DFT results

compound & symmetry & system & theory & remark & ²⁷Al principal hyperfine constant A$_{ii}$ (smallest in magnitude) [MHz] & intermediate-magnitude principal value of the ²⁷Al hyperfine tensor [MHz] & aluminum-27 A-tensor principal value with the largest magnitude [MHz] \\
\hline
w-AlN & - & Hf$_{Al}$–Si$_{Al}$, charge +1, spin 1/2, about C1 symmetry, nucleus: Al with 4 N at 1.86 to 1.94 Å, 2.94 Å from the atom with the most spin & HSE06 & sensitive to the k-mesh; the isotropic part lacks core polarization & 0.99 & -7.16 & -7.47 \\
alpha-Al$_{2}$O$_{3}$ & R-3c & Cd$_{Al}$ defect, charge +1, spin 1, about C3 symmetry, nucleus: Al with 6 O at 1.85 to 1.98 Å, 1.88 Å from the atom with the most spin, mean of 3 alike & HSE06 & the isotropic part lacks core polarization & -3.48 & -5.02 & -5.16 \\